{"compound": "aqueous cleavage of the Si-C bond of Si(OH)3-CH=CH2 (a cluster model of a low-k film, as made or after a plasma) by acid hydrolysis with H3O⁺", "system": "3 extra explicit H2O, [etchant] = 1 M, direct route, no adduct", "method": "ωB97M-V/SMD//B3LYP-D4", "remark": "this method missed its lab check; probably too high, as the hydronium must stay beside the bond", "Gibbs energy of the reactant complex relative to the separated reactants (25 °C) [kJ/mol]": 28.4, "Gibbs energy of the first transition state relative to the separated reactants (H transfer, 25 °C) [kJ/mol]": 139.2, "Gibbs energy of the intermediate relative to the separated reactants (with the bond whole, 25 °C) [kJ/mol]": 90.5, "Gibbs energy of the second transition state relative to the separated reactants (Si-O forms and Si-C breaks, 25 °C) [kJ/mol]": 95.8, "Gibbs energy of the product complex relative to the separated reactants (25 °C) [kJ/mol]": -55.5}
{"compound": "alpha-Ti", "space_group": "P63/mmc", "method": "r2SCAN + Boltzmann transport", "remark": "the lattice has imaginary phonons at 295 K in one or more functionals; the mean free path is too short for Boltzmann transport to be reliable", "phonon-limited resistivity at 673 K (along a) [μΩ cm]": 110, "phonon-limited resistivity at 673 K (along c) [μΩ cm]": 106, "phonon-limited resistivity at 673 K (averaged over directions) [μΩ cm]": 109}